Computed values

When a W atom (bonded to 6 C) of intact adsorbed W(CO)6 on pristine (-111) facet of m-ZrO2 (adsorbate coverage of 0.75 per nm²) is calculated with r2SCAN+rVV10, the minimum bond distance r_min(W–C) is 1.98 Å, the longest W–C bond length is 2.22 Å and the z − z(top heavy atom of the adsorbate-free surface) is 2.8 Å.